crystal  symmetry  system  method  remark  result
FeTeSe  Pmn21  -  LDA  -  ΔEf -0.26 eV/atom
intermetallic Mo2Co  I4/mcm  -  PET-OMat-S (machine-learned potential)  -  Hill-averaged shear modulus GH 92.62 GPa; aggregate Young's modulus Y (VRH) 246.5 GPa; C11 351.6 GPa; C12 201.3 GPa; C13 177.6 GPa; C33 369.5 GPa
W3GeSi5  Fmm2  (010)-oriented surface, 20.7 Å thick layer  PBEsol  -  workfunction 4.31 eV
PbSe  -  (110) film, about 13 Å thick, with Ge for the outermost Pb  rev-vdW-DF2  -  nearest-neighbor distance averaged over all atoms 2.824 Å; thickness d from the bottommost to the topmost atom 10.69 Å; minimum distance d_min from a substitution site to any atom in the rest of the slab 2.690 Å
zincblende SnC  -  substitutional Al impurity at the Sn site, 1 of 16 replaced  PBEsol  -  computed largest gap near EF 0.968 eV; computed E_gap (HOMO-LUMO) 0.000 eV
HfSnSe4  -  sheet  PBEsol  -  length of lattice vector a 3.729 Å; b-axis length 6.614 Å; nearest-neighbor distance averaged over all atoms 2.674 Å; thickness d from the bottommost to the topmost atom 3.171 Å; average distance d_avg from Se to the 3 nearest atoms 2.693 Å
Sc4Ir7Si6 (scandium iridium silicide)  Im-3m  substitutional Ti impurity at the Sc site, 1 of 8 replaced  AM05  doubtful: it includes the strain energy of another functional's geometry  substitution energy 0.69 eV
FeW3  Fm-3m  (110) surface, 6.5 Å film  PBEsol  -  net magnetic moment μ 0.37 μ_B/atom